Computed values

[HSE06 ΔSCF on r²SCAN+rVV10 geometries] hydroxylated monoclinic HfO2(-111) surface (2.3 terminal OH/nm², 2.3 bridging OH/nm²), Hf atom (in C6H15HfN2; bonded to 2 N and C, and to 2 O of the surface) of the adsorbed product of the step O-Hf(NEtMe)3* → O-Hf(NEtMe)(NMeCHMe)* + HNEtMe (earlier: Hf(NEtMe)4 binds at O-H and loses NEtMe as HNEtMe), surface coverage 0.76 nm⁻² (remark: its lab check passed, but had no case like this; the product may have lower forms; less sure for a transition metal in a compound): ΔEB(Hf 4f7/2) relative to the substrate line = -0.92 eV
[r²SCAN ΔSCF on r²SCAN+rVV10 geometries] α-cristobalite SiO2(101) with 4.9 single silanols per nm², Hf atom (in C6H20Hf2N3O3; bonded to 2 O and 3 N) of the adsorbed product of the step Hf-O-H* + Hf(NMe2)4 → Hf-O-Hf(NMe2)3* + HNMe2 (earlier: HfCl4 binds at O-H and loses Cl as HCl, then H2O replaces the grafted group's Cl with OH, releasing HCl (three times)), coverage 0.61 per nm² (remark: not checked against measurements; the product may have lower forms; less sure for a transition metal in a compound): Hf 4f7/2 chemical shift ΔEB relative to Hf with 4 N nearest neighbours in Hf(NMe2)4 vapour = 0.54 eV, initial-state part of the Hf 4f7/2 shift (relative to Hf bonded to 4 N in gaseous Hf(NMe2)4) = 1.02 eV, final-state (screening) part of the Hf 4f7/2 shift (relative to Hf bonded to 4 N in gaseous Hf(NMe2)4) = -0.48 eV